With r2SCAN+SOC, we obtain for Cs2CuVS4 in Fddd an energy separation of the spin-split valence bands of 0.00 meV, a valence-band spin-splitting strength αv of 0.00 eV Å, a spin-splitting energy ΔE (CB) of 0.00 meV and a conduction band spin splitting parameter αc of 0.00 eV Å.